Within r2SCAN meta-GGA, the (101) face of Hf₂TaGe₂ (P4/mbm, #127) (9.8 Å thick) is found to have a surface energy σ of 2.37 J/m2. Within r2SCAN meta-GGA, a chlorine atom occupying an oxygen lattice site (Cl_O) (site 9 of 9) in Ba₂V₃O₉ (P2₁, #4) (on 1 of 18 sublattice sites) is found to have a lattice parameter a of 8.889 Å, a cell length b of 5.849 Å, a lattice constant c of 9.662 Å, a mean distance between the dopant and its 2 nearest neighbours of 2.494 Å and an atomic volume change ΔΩ/Ω0 of 7.082 %. A neutral zinc-on-aluminum antisite defect (Zn_Al) in Ag₃Zn₃Al (P6₃/m, #176) (28 atoms per supercell, pure elements as reference) was studied in PET-OMAD-S (machine-learned potential), where its ΔEf equals 0.10 eV. Within r2SCAN meta-GGA, a zinc atom occupying an aluminum lattice site (Zn_Al) in In₂Al₂As₃Sb (Amm2, #38) (25% Zn substitution) is found to have a lattice parameter a of 4.158 Å, a cell length b of 8.551 Å, a lattice constant c of 12.11 Å, a mean distance between the dopant and its 4 nearest neighbours of 2.502 Å and an atomic volume change ΔΩ/Ω0 of -0.675 %.